Simulation summary

When GaAl2N3 [P4/nmm, tetragonal] (-1.2% (110) biaxial strain) is calculated with PBEsol, the strain energy is 3.660 meV/atom and the mean in-plane stress (negative in compression) is -5.661 GPa.
When NaCl-type InP (-0.5% (110) biaxial strain) is calculated with GFN1-xTB (tight binding), the strain energy is 0.516 meV/atom and the mean in-plane stress (negative in compression) is -0.925 GPa.
We ran SevenNet-l3i5 (machine-learned potential) on CaWO4 [I41/a] (+1.5% uniaxial strain along [001]) and found that its strain energy is 0.796 meV/atom and its uniaxial normal stress (compression negative) is 1.233 GPa.
We ran PBEsol on ScO2 [C2/m] (+3% uniaxial strain along [100]) and found that its strain energy is 7.092 meV/atom and its uniaxial normal stress (compression negative) is 7.402 GPa.
When InBSb2 [P-4m2] (+1% uniaxial strain along [100]) is calculated with PET-OMat-S (machine-learned potential), the strain energy is 0.412 meV/atom and the uniaxial normal stress (compression negative) is 0.552 GPa.
When Bi2O2Se [I4/mmm] (+0.5% uniaxial strain along [100]) is calculated with PBEsol, the strain energy is 0.170 meV/atom and the uniaxial normal stress (compression negative) is 0.602 GPa.
When Hg2Zn3S2Te3 [R3m, rhombohedral] (+0.5% (10-10) biaxial strain) is calculated with PET-OMat-S (machine-learned potential), the strain energy is 0.282 meV/atom and the mean in-plane stress (negative in compression) is 0.349 GPa.
When alpha-cristobalite GeO2 (-1% (100) biaxial strain) is calculated with PBEsol, the strain energy is 0.459 meV/atom and the mean in-plane stress (negative in compression) is -0.500 GPa.
We ran SevenNet-0 (machine-learned potential) on SrGeF6 [Fm-3m, cubic] (-2.4% (111) biaxial strain) and found that its strain energy is 2.635 meV/atom and its mean in-plane stress (negative in compression) is -0.919 GPa.
We ran BEEF-vdW on HRhS2 [Pmn21] (+1% biaxial strain in the (010) plane) and found that its strain energy is 1.506 meV/atom and its mean in-plane stress (negative in compression) is 1.447 GPa.
When WOCl4 [I4] (-0.5% biaxial strain in the (001) plane) is calculated with r2SCAN+rVV10, the strain energy is 0.101 meV/atom and the mean in-plane stress (negative in compression) is -0.144 GPa.
When chalcopyrite CuBSe2 [I-42d, tetragonal] (+3% uniaxial deformation along [110], cell otherwise fixed) is calculated with r2SCAN, the strain energy is 8.112 meV/atom and the uniaxial normal stress (compression negative) is 4.936 GPa.
When HP-Bi2O3 (+0.8% (10-10) biaxial strain) is calculated with LDA, the strain energy is 0.722 meV/atom and the mean in-plane stress (negative in compression) is 0.929 GPa.
We ran SevenNet-0 (machine-learned potential) on Co2Ni3Ag [P4/mmm, tetragonal] (+0.75% (001) biaxial strain) and found that its strain energy is 0.657 meV/atom and its mean in-plane stress (negative in compression) is 1.130 GPa.
We ran r2SCAN on BeO2 [Pa-3, cubic] ((001)-plane biaxial strain: +2%, cell clamped out of plane) and found that its strain energy is 7.594 meV/atom and its mean in-plane stress (negative in compression) is 8.805 GPa.
We ran r2SCAN on thortveitite-type Sc2Si2O7 (-2.4% (001) biaxial strain) and found that its strain energy is 10.77 meV/atom and its mean in-plane stress (negative in compression) is -6.362 GPa.